Calculated properties

Calculations on the Ce_Al defect in AlGa3P4 (space group P-43m) (alloy with an ordered atomic arrangement) with r²SCAN yield a r_min(Ce–P), charge state q = +1 of 2.61 Å, a magnitude of the Ce displacement from its lattice site for defect charge +1 of 0.93 Å, a r_min(Ce–P), charge state q = 0 of 2.72 Å and a magnitude of the Ce displacement from its lattice site for defect charge 0 of 0.11 Å.